1. p(2×2)-O/Ir(111) (0.25 ML, fcc hollow), surface Ir atom (bonded to 9 Ir, and to C of the adsorbate; 1.1 Å below the adsorbate-free surface's top heavy atom) beside intact adsorbed (1,3-cyclohexadiene)(methylcyclopentadienyl)iridium, adsorption density 0.98 nm⁻²: PBEsol ΔSCF on r2SCAN+rVV10 geometries (remark: its lab check passed, but had no case like this) Fermi-referenced Ir 4f7/2 XPS binding energy calibrated to a single measured peak 60.49 eV, Ir 4f7/2 BE shift from the substrate signal -0.32 eV